Calculated properties

[HSE06] baddeleyite (ZrO2), Al(Zr)-Cl(O), charge -1, spin 1/2, on the O site with 3 Zr at a mean 2.09 Å, about C1 symmetry, nucleus: Zr with 7 O at 2.03 to 2.33 Å, 3.96 Å from the atom with the most spin (remark: hardly checked against measurements for such a metal; much of the isotropic part may be the PAW potential's error; the isotropic part is numerically unsure by about 3 MHz; the orbital term is left out, and may be large; the isotropic part lacks core polarization): smallest-magnitude principal value of the ⁹¹Zr hyperfine tensor = 4.34 MHz, A(⁹¹Zr) principal value (middle in magnitude) = 4.90 MHz, zirconium-91 principal hyperfine coupling (largest in magnitude) = 6.96 MHz